DFT results

compound, symmetry, system, functional, remark, result
reaction ScCp2* + AlH(CH3)2Cl* → ScHCp2* + Al(CH3)2Cl* on Al/Sc-terminated Al3Sc(111), -, -, rev-vdW-DF2, this method puts whole depositions too far uphill, reaction energy at infinite separation of the adsorbed species -0.20 eV
gas-phase reaction Ge(NEtMe)4 + H2O → Ge(NEtMe)3(OH) + HNEtMe, -, -, transition-state theory on PBE0-D3(BJ), not checked against measurements; the barrier from the reactants' complex may be much higher, "lg(k′/s⁻¹) at 200 °C and 100 Pa coreactant partial pressure, pseudo-first-order -5.6; lg(k′/s⁻¹) at 300 °C and 100 Pa coreactant partial pressure, pseudo-first-order -4.2; lg(k′/s⁻¹) at 400 °C and 100 Pa coreactant partial pressure, pseudo-first-order -3.2"
"bare Ru(0001) versus 4H-SiC(0001), with one H on each top Si atom", -, "initial uptake of bis(ethylcyclopentadienyl)ruthenium with no inhibitor, precursor at 10 Pa", transition-state theory on optB88-vdW//r²SCAN+rVV10 (no better than guessing on published processes), "r2SCAN+rVV10 missed its lab check on sticking probabilities; first steps on ideal surfaces, not a film's selectivity; this approach missed its lab check on selectivity; uptake on H-terminated SiC is rough; uptake on Ru(0001) may be too high", log10 of the uptake rate on Ru(0001) over that on H-terminated SiC (150 °C) 33.5; log10 of the uptake rate on Ru(0001) over that on H-terminated SiC (250 °C) 27.9; log10 of the uptake rate on Ru(0001) over that on H-terminated SiC (350 °C) 24.1
3C-carborundum, "F-43m, cubic", "oxygen-for-carbon substitution neighboring a phosphorus-for-silicon substitution, ground-state configuration in each charge state", DD-r²SCAN, the pair may not be bound; not checked against measurements, "minimum eigenvalue of the elastic dipole tensor P(q = +3), electron chemical potential at the VBM (positive for a defect that expands the host) -7.2 eV; elastic dipole P_mid (intermediate eigenvalue, positive for outward expansion of the crystal), charge +3, EF = VBM -7.2 eV; elastic dipole tensor, max. principal value (q = +3, EF at VBM, > 0 for expansion) 6.9 eV"
gaseous SbI2⁻, -, "triplet, anion of: antimony diiodide", B2GP-PLYP-D3(BJ)//ωB97X-D3(BJ), a ground state's spin is unsure, singlet–triplet electronic energy gap (ES − ET) 0.01 eV
neopentane adsorbed on α-cristobalite SiO2(101) with 4.9 single silanols per nm², -, 0.61 intact molecules per nm², rev-vdW-DF2//r²SCAN+rVV10, the same calculation in r2SCAN+rVV10 missed its lab check, "adsorption energy, defined as E(adsorbate/surface) − E(surface) − E(free adsorbate) -0.29 eV"
SiCl2I2_ads → SiCl2I_ads + I_ads on silicon-terminated NiSi2(111), -, -, r²SCAN+rVV10//rev-vdW-DF2, the same calculation in rev-vdW-DF2 missed its lab check, reaction barrier measured from the adsorbed reactant 0.47 eV; transition-state energy relative to the gas-phase reactant -0.14 eV
amorphous HfO2 with 6.7 OH per nm², -, "(cyclopentadienyl)trimethoxohafnium adsorbed, 1.19 nm² cell", r²SCAN+rVV10, one patch of a glass that a learned potential made, "d(O_ads–Hf_surf), shortest 2.15 Å; d(Hf_ads–O_surf), shortest 2.15 Å; d(O_ads–H_surf), shortest 1.72 Å; maximum Hf-O bond elongation upon adsorption 13 %; net charge of the adsorbed molecule by Bader charge analysis 0.02 e"
gas-phase dissociative ionization e⁻ + Ag(CNMe) → Ag⁺ + CNMe + 2 e⁻, -, CNMe: methyl isocyanide, PBE0-D3(BJ)//ωB97X-D3(BJ), not checked against measurements, thermodynamic energy threshold E_thr at 0 K 7.95 eV
(110) face of bare tungsten, -, "ordered monolayer of the alkyne C6H10 (R-C≡CH → RCC* + ½ H2, R = butyl), 4.72 molecules/nm², 1 per cell", rev-vdW-DF2, this kind of calculation missed its lab check, "height of the monolayer's topmost atom above that of the uncoated surface, excluding hydrogen atoms 6.0 Å"
molecule of O2 occupying an interstice in an amorphous oxide of Ga and Zn in the atomic ratio 1:5, -, "at a site next to a void, relaxing in charge state 0 to triplet O2 with one O–Zn bond of 2.40 Å and the other O not bonded to any metal, Fermi level at the CBM, relative to O2 gas", HSE06 (relaxed in HSE06), "a learned potential made the glass; not checked against measurements, and a related check on crystals missed; without dispersion; one site in one model", charged-state formation energy (q = 0) 0.89 eV; charged-state formation energy (q = -1) -0.26 eV; charged-state formation energy (q = -2) -1.01 eV
reaction Ru(Me-amd)2(CO)2* → Ru(Me-amd)(CO)2* + Me-amd* on Al-terminated RuAl(100), -, "Me-amd: N,N'-dimethylacetamidinate", rev-vdW-DF2, the saddle is mainly another motion than the bond's breaking, "Ru-N separation at the saddle point for the dissociating bond 2.28 Å; rigid-slab imaginary frequency at the first-order saddle point, given as a positive number 56 cm⁻¹; net atomic Bader charges summed over the adsorbate in the transition state -1.99 e; E_ZPE(TS) − E_ZPE(IS) -0.01 eV"
unsupported 6-cation-layer Hf0.5Zr0.5O2 (010) slab cleaved from the monoclinic P21/c phase, -, "alternating Hf/Zr layers, 1 substitution(s) of 2 Cl for one O per 27 Å² cell on each side", r²SCAN+rVV10, not checked against measurements, "γ_surf (mean of both faces, relative to the crystal and free HCl and H2O at 0 K) 1.25 J m⁻²; total energy referenced to the monoclinic (P21/c) bulk crystal and isolated HCl and H2O at T = 0 K 344.7 meV per cation; E_sub per substitution of 2 Cl for one O on the pristine slab, using HCl and producing H2O (negative when energetically favoured) -0.730 eV; absolute vacuum-level difference between the two surfaces 0.40 eV; ionization energy shift with respect to the bare film (referenced to the bulk band edge, average of both faces) 0.20 eV"
zinc-blende gallium monoarsenide, "F-43m, cubic", "gallium-site vacancy neighboring hydrogen at an interstitial site, charge -1, spin 1/2, about Cs symmetry, nucleus: As with 4 Ga at 2.45 to 2.49 Å, 4.16 Å from the atom with the most spin, mean of 2 alike", PBEsol on HSE06 geometries, probably depends on the cell's size, eQV_zz/h at the ⁷⁵As nucleus 11.4 MHz; N↑ − N↓ in the atom's Voronoi cell 0.036 electrons
gas-phase dissociative ionization e⁻ + AsCl2(NHtBu) → AsCl(NHtBu) + Cl⁺ + 2 e⁻, -, -, PBE0-D3(BJ)//ωB97X-D3(BJ), not checked against measurements, thermodynamic energy threshold E_thr at 0 K 16.30 eV
reactant complex of the gas-phase ligand exchange MoCp(CO)2(NO) + AlCl3 → MoCl(CO)2(NO) + AlCpCl2, -, multiplicity = 1, ωB97X-D3(BJ), -, distance between the Al and C atoms that become bonded in the reaction 4.16 Å; Mayer bond order for the aluminum–carbon bond established in the course of the reaction 0.00
gaseous TiCl(OH)3, -, -, PBE0-D3(BJ), -, "Ti-Cl bond distance, center to ligand 2.223 Å; Ti-O bond distance, center to ligand 1.782 Å; IAO partial charge of the central Ti atom 1.49 e; Bader charge of the central Ti atom 2.30 e"
the gas-phase dissociative electron attachment e⁻ + Nb(NtBu)Cl3 → Nb(NtBu)Cl2⁻ + Cl, -, -, ωB97M-V//ωB97X-D3(BJ), not checked against measurements; a ground state's spin is unsure, thermodynamic energy threshold E_thr at 0 K 2.82 eV
gas-phase reaction Si(OCH3)3(CH2CH2CH3) + SiH(OSiH3)3 → SiH(OCH3)2(CH2CH2CH3) + Si(OCH3)(OSiH3)3, -, second reactant: a molecular model of a hydride; surface modeled: silica, PBE0-D3(BJ)//ωB97X-D3(BJ), not checked against measurements, enthalpic barrier at 298 K from infinitely separated reactants along the singlet reaction path 68.3 kJ mol⁻¹
Y-Pt-Sn compound YPt2Sn, "P6_3/mmc, hexagonal", r²SCAN geometry, r2SCAN, -, Fermi velocity averaged over the Fermi surface 6.88 ×10⁵ m/s
single F atom inserted into amorphous WSi2, -, "ZPE-uncorrected, 1.69, 2.31 and 2.60 Å from nearby silicon atoms, at the highest TS of one cell's lowest-barrier percolating path", RPBE on rescaled r²SCAN geometries, not checked against measurements; for H in metallic glasses such barriers are mostly above the measured ones; a learned potential made the glass, overall activation barrier per atom for permeation from F2 in the gas phase -0.17 eV; activation energy of the diffusion coefficient 2.04 eV
low-density amorphous structure of InGaZnO4 at 4.75 grams per cubic centimetre, -, "Ga atom (bonded to 4 O; 2.83 Å from the defect) at an O vacancy (charge +2; the missing O was bonded to 1 In and 2 Ga; nearest metals In at 2.5 Å, Ga at 2.6 Å, Ga at 2.8 Å, Zn at 3.3 Å and Zn at 3.3 Å)", HSE06 on r²SCAN geometries, such values missed their lab check; a learned potential made the glass, ⁷¹Ga NMR quadrupolar coupling parameter C_Q -25.6 MHz
reaction Ta(N(CH3)2)(NH3)* → Ta(N(CH3)2)* + NH3* on N-terminated ε-TaN(10-11), -, -, harmonic transition-state theory on optB88-vdW//rev-vdW-DF2, the same calculation in rev-vdW-DF2 missed its lab check on barriers, "log10 of the forward rate constant in s⁻¹ at 200 °C 4.6; log10 of the forward rate constant in s⁻¹ at 300 °C 6.0; log10 of the forward rate constant in s⁻¹ at 400 °C 6.9; log10(k_rev/s⁻¹) at 300 °C, per site at unit coverages 3.0"
a-GaZnO (Ga:Zn = 1:2), -, "Ga atom (neighbours O at 1.89, 1.96, 1.98 and 2.08 Å; H at 1.63 Å; nearest metal Ga at 2.96 Å; 1.63 Å from the defect) at an O vacancy holding one H (charge -1; as H on metal; the missing O was bonded to 1 Ga and 3 Zn; nearest metals Zn at 1.5 Å, Zn at 1.6 Å, Zn at 1.8 Å, Zn at 2.0 Å and Zn at 3.3 Å)", r²SCAN ΔSCF, "not checked against measurements; a learned potential made the glass; metals trap two of the electrons, and in HSE06 such forms are almost never as stable as charge +1; without the cell's charged background, about 0.2 eV higher per unit of positive charge", Ga 2p XPS binding energy shift vs. the mean over Ga atoms in the defect-free film 0.02 eV
the gas-phase reaction Mo((CH3)3CN)2Cl2 → Mo((CH3)3CN)(NH)Cl2 + CH3C(CH2)CH3, -, -, rev-vdW-DF2//PBE0-D3(BJ), not checked against measurements, enthalpy of reaction at 298 K 98.6 kJ mol⁻¹
"Si(110), with one H on each top Si atom versus amorphous SiO2 with 4.1 OH per nm²", -, "initial uptake of AsH3 with no inhibitor, precursor at 10 Pa", transition-state theory on HSE06-D3(BJ)//r²SCAN+rVV10 (no better than guessing on published processes), "r2SCAN+rVV10 missed its lab check on sticking probabilities; first steps on ideal surfaces, not a film's selectivity; one patch of a glass that a learned potential made; the limits are for a further step that takes 1 s or no time; the slab has a lower form; this approach missed its lab check on selectivity", lower limit of log10 of the uptake rate on H-terminated Si(110) over that on SiO2 (400 °C) -0.6; lower limit of log10 of the uptake rate on H-terminated Si(110) over that on SiO2 (500 °C) -0.5; lower limit of log10 of the uptake rate on H-terminated Si(110) over that on SiO2 (600 °C) -0.4; upper limit of log10 of the uptake rate on H-terminated Si(110) over that on SiO2 (400 °C) 4.0; upper limit of log10 of the uptake rate on H-terminated Si(110) over that on SiO2 (500 °C) 3.5; upper limit of log10 of the uptake rate on H-terminated Si(110) over that on SiO2 (600 °C) 3.1
substitutional N at the O site in a-InGaZnO with In:Ga:Zn = 2:2:1, -, "on a threefold-coordinated O site with Ga (1.86, 1.92 Å) and In (2.17 Å) neighbors in the pristine host", r2SCAN, "a learned potential made the glass; not checked against measurements, and a related check on crystals missed; one site in one model", (+/-) CTL above the VBM 0.47 eV
zincite (zinc monoxide), -, "nitrogen-for-oxygen substitution neighboring a zinc-site vacancy, ground-state configuration in each charge state", r2SCAN, not checked against measurements, "minimum eigenvalue of the elastic dipole tensor P(q = -2), electron chemical potential at the VBM (positive for a defect that expands the host) -0.6 eV; elastic dipole P_mid (intermediate eigenvalue, positive for outward expansion of the crystal), charge -2, EF = VBM 1.5 eV; elastic dipole tensor, max. principal value (q = -2, EF at VBM, > 0 for expansion) 1.7 eV"
MoOCl4 adsorbed on bare TiN(100), -, "coverage 0.86 per nm², intact", r²SCAN+rVV10, "partly dissociated, with a bond stretched by over 18%", surface deformation energy 1.90 eV; deformation energy of the adsorbate 3.99 eV; interaction energy of adsorbate and substrate frozen in their adsorbed geometries -12.00 eV; nonlocal vdW term of the adsorption energy -0.68 eV; change in zero-point vibrational energy on adsorption 0.02 eV; maximum harmonic frequency of the adsorbate 724 cm⁻¹
reaction SbO(OH)2(g) + e⁻ → Sb(OH)2⁻(g) + O(g), -, -, PBE0-D3(BJ)//ωB97X-D3(BJ), not checked against measurements, thermodynamic energy threshold E_thr at 0 K 2.23 eV
decomposition of adsorbed SiClN(C(CH3)(NCH(CH3)2))(CH(CH3)2) to adsorbed SiN(C(CH3)(NCH(CH3)2))(CH(CH3)2) and an adsorbed chlorine atom on the Ni termination of δ-Ni2Si(100) (indexed with b < a < c), -, -, rev-vdW-DF2, this method missed its lab check, reaction barrier measured from the adsorbed reactant 0.27 eV
the intermediate in the aqueous cleavage of the In-P bond of In(OH)2(H2O)-PH2 (a cluster model of InP) by water (helped by NH3), -, "3 further explicit waters, etchant at 1 mol/L, hydrolysis; at this point: with the bond whole and no new group other than water on the metal", ωB97M-V/SMD//B3LYP-D4, -, In-P WBO (bond to leaving group) 0.35; intrinsic atomic orbital (IAO) charge on the In center 1.48 e; q_IAO(leaving P) 0.17 e